| formula | symmetry | case | method | computed min. direct gap [eV] |
|---|---|---|---|---|
| calcite LuBO3 | R-3c | - | HSEsol | 7.215 |
| GaInSe₂ | - | isolated sheet, uniaxial strain of +1.6% parallel to the shortest primitive vector | HSE06@PBE | 2.496 |
| C₄GeSi₃ | #156 | -0.75% [0001] uniaxial strain | GFN1-xTB (tight binding) | 3.444 |
| cubic perovskite AgF₃Mg | - | - | GW (G0W0@PBE) | 5.778 |
| InScO3 | R-3 | on the lattice of InGaO3 | HSEsol | 5.610 |
| PbMgS2 | R3m | - | HSE06@PBE | 2.339 |
| Ga4Se3S | R3m | - | r²SCAN | 1.377 |
| double perovskite AgCl₆Rb₂Sb | - | +2.4% biaxial strain in (111), no Poisson relaxation | PBE0@PBE | 3.870 |
| Hf₃Se₈Zr | #25 | - | HSE06@PBE | 1.094 |
| CaO₂Sr | #166 | -2.4% [0001] uniaxial strain | HSE06+D4 | 5.167 |
| AlGaN₂ | #8 | under biaxial strain of -1% in the (010) plane | HSE06@PBE | 4.124 |
| Mg₆O₇Zn | #166 | +1% [112̄0] uniaxial strain | HSE06+D4 | 5.341 |